{"compound": "Sc-Hf-Zr-In compound ScHfZrIn", "space_group": "P4/nmm", "method": "r2SCAN", "net magnetization [Bohr magnetons per atom]": 0.00}
{"compound": "Sc-Cu-Au compound Sc6Cu5Au", "space_group": "Cmmm", "method": "r2SCAN", "E_form [eV per atom]": -0.37}